When TaW2CN2 [No. 38] is calculated with LDA, the mean density of states in a window of roughly ±0.2 eV centred on E_F is 0.321 states/eV per atom.
We ran HSE06@PBE on a two-dimensional (2D) nanosheet of PdPtSe2S2 (+0.75% uniaxial strain along the shortest lattice vector) and found that its theoretical direct gap E_g,dir is 2.297 eV.
We ran PBE+D3 on CuAlAsBr [No. 160] and found that its mean density of states in a window of roughly ±0.2 eV centred on E_F is 0.451 states/eV per atom and its mean Fermi speed is 5.568 10⁵ m/s.
When GaSc3O6 [R-3] is calculated with HSE06, the theoretical direct gap E_g,dir is 6.227 eV.